First-principles data

hafnium titanium molybdenum nitride HfTi<sub>2</sub>MoN<sub>4</sub> [P3m1, no. 156], niobium-for-hafnium substitution, 1 in every 4 substituted | GGA-PBE | density of electronic states g(E) within roughly 0.4 eV on either side of the Fermi level: 0.496 states/eV per atom
pyrite-type PdSe<sub>2</sub>, bismuth-for-selenium substitution, 1 in every 16 substituted | rSCAN | density of electronic states g(E) within roughly 0.4 eV on either side of the Fermi level: 0.521 states/eV per atom
lanthanum telluride LaTe<sub>3</sub>, neutral vacant tellurium site (4-fold site) in a sheet, 32-atom simulation cell | rev-vdW-DF2 | density of electronic states g(E) within roughly 0.4 eV on either side of the Fermi level: 0.532 states/eV per atom
Ni2CuAl3 [P4mm], Ga substituting for Ni (next to 9 Al, 1 Cu and 4 Ni), 1 in 8 | GGA-PBEsol | density of electronic states g(E) within roughly 0.4 eV on either side of the Fermi level: 0.321 states/eV per atom
tin phosphide SnP [P-3m1, no. 164], lead-for-tin substitution, 1 in every 18 substituted | r²SCAN | density of electronic states g(E) within roughly 0.4 eV on either side of the Fermi level: 0.165 states/eV per atom
Ge5Si2C [P3m1], In substituting for Ge (site 4 of 5), 20% In | GGA-PBE | density of electronic states g(E) within roughly 0.4 eV on either side of the Fermi level: 0.171 states/eV per atom
Co2NiSi6 [I4/mmm], Cu substituting for Ni, 1 in 5 | GGA-PBE | density of electronic states g(E) within roughly 0.4 eV on either side of the Fermi level: 0.233 states/eV per atom
LaAg<sub>2</sub> intermetallic [Fd-3m, no. 227], neutral silver antisite on the lanthanum site, 24-atom simulation cell | GGA-PBEsol | density of electronic states g(E) within roughly 0.4 eV on either side of the Fermi level: 0.830 states/eV per atom
Hf<sub>2</sub>Si<sub>2</sub>PI [P4mm, no. 99], neutral vacant silicon site, 24-atom simulation cell | GGA-PBE | density of electronic states g(E) within roughly 0.4 eV on either side of the Fermi level: 0.315 states/eV per atom
delta-TiH<sub>2</sub>, tungsten-for-titanium substitution, 1 in every 16 substituted | r²SCAN | density of electronic states g(E) within roughly 0.4 eV on either side of the Fermi level: 0.437 states/eV per atom
Fe<sub>2</sub>Co<sub>3</sub>Ni<sub>3</sub> intermetallic [Fmmm, no. 69] | GGA-PBEsol | density of electronic states g(E) within roughly 0.4 eV on either side of the Fermi level: 0.910 states/eV per atom | spin polarization P close to the Fermi level: -44.72 % | largest local magnetic moment (spin contribution): 2.654 μ_B
Al<sub>6</sub>N<sub>5</sub>P [P3m1, no. 156], neutral vacant nitrogen site (site 1 of 5), 36-atom simulation cell | r²SCAN | density of electronic states g(E) within roughly 0.4 eV on either side of the Fermi level: 0.170 states/eV per atom
CoNi<sub>2</sub>Al<sub>3</sub> intermetallic [P-3m1, no. 164], neutral vacant nickel site, 36-atom simulation cell | r²SCAN | density of electronic states g(E) within roughly 0.4 eV on either side of the Fermi level: 0.539 states/eV per atom
ruthenium palladium silicide RuPdSi<sub>4</sub> [R-3m, no. 166], neutral vacant silicon site (10-fold site), 24-atom simulation cell | r²SCAN | density of electronic states g(E) within roughly 0.4 eV on either side of the Fermi level: 0.393 states/eV per atom
TaNbS<sub>2</sub>Se<sub>2</sub> [P-6m2, no. 187], antimony-for-niobium substitution, 1 in every 4 substituted | LDA | density of electronic states g(E) within roughly 0.4 eV on either side of the Fermi level: 0.541 states/eV per atom
rock-salt LaTe [Fm-3m] | r²SCAN | density of electronic states g(E) within roughly 0.4 eV on either side of the Fermi level: 0.687 states/eV per atom